First-principles data

We ran r2SCAN on tetragonal Pt2BaS3 [P4_12_12] and found that its maximum longitudinal piezoelectric stress coefficient is 0.00 C/m2, its maximum longitudinal piezoelectric strain coefficient is 0.0 pC/N, its maximum shear piezoelectric coefficient d is 0.1 pC/N, its magnitude of the piezoelectric charge constant under hydrostatic pressure is 0.0 pC/N, its maximum longitudinal piezoelectric voltage coefficient is 0.0 mV m/N and its maximum piezoelectric coupling k² for the thickness mode is 0.0 %.
We ran r2SCAN on CaMg2Ga2N4 [Cm] and found that its gravimetric heat capacity at constant volume (298 K) is 0.596 J/g·K.
We ran r2SCAN on monoclinic BiMgO5P [P2_1/c] and found that its average phonon frequency of the Bi atoms is 109 cm^-1, its average phonon frequency of the Mg atoms is 316 cm^-1, its average phonon frequency of the P atoms is 638 cm^-1 and its average phonon frequency of the O atoms is 483 cm^-1.
We ran r2SCAN+rVV10 on rhombohedral InZnAsTe [R3m] and found that its r.m.s. amplitude of thermal vibration of Zn along the c-axis at T = 298 K is 0.121 Å, its square root of the mean-square displacement (MSD) of Zn along an axis normal to c at 298 K is 0.126 Å, its r.m.s. amplitude of thermal vibration of In along the c-axis at T = 298 K is 0.117 Å, its square root of the mean-square displacement (MSD) of In along an axis normal to c at 298 K is 0.113 Å, its r.m.s. amplitude of thermal vibration of As along the c-axis at T = 298 K is 0.108 Å and its square root of the mean-square displacement (MSD) of As along an axis normal to c at 298 K is 0.105 Å.